Formula, Symmetry, Case, Theory, Remark, Result, experimental value
BaB2SnO6, R-3, -, r²SCAN, without LO-TO splitting, highest Γ-point phonon frequency 1241 1/cm, -
4H-tin disulfide, -, P = 4 GPa, HSE06+D3(BJ), -, calculated lowest direct band-gap energy E_dir 2.240 eV, "SnS2 (CdI2 type, P-3m1) at ambient pressure: smallest direct gap 2.88 eV (single crystal, forbidden direct transitions, optical absorption)"
tetragonal strontium cadmium silicide SrCdSi, I-4m2, -, PET-MAD-S 1.6 (machine-learned potential), -, softest optical mode frequency at q = 0 (negative if unstable) 78.81 1/cm, -
rhombohedral ordered Ga0.5Al0.5P0.5As0.5, R3m, -, HSE06, without LO-TO splitting, highest Γ-point phonon frequency 430 1/cm, -
tetragonal scandium platinum carbide ScPtC2, P4/nmm, -, optB88-vdW, -, V/N 12.5 Å3/atom, -
orthorhombic iridium ruthenium silicide IrRuSi2, Pmn21, -, r²SCAN, -, DOS near EF (about ±0.2 eV) 0.260 states/eV per atom, -
rhombohedral calcium copper phosphide CaCu4P2, R-3m, -, AM05, -, DOS near EF (about ±0.2 eV) 0.208 states/eV per atom, -
orthorhombic ordered Mg0.5Zn0.5S0.75Te0.25, Amm2, -, PBEsol, without LO-TO splitting, highest Γ-point phonon frequency 382 1/cm, -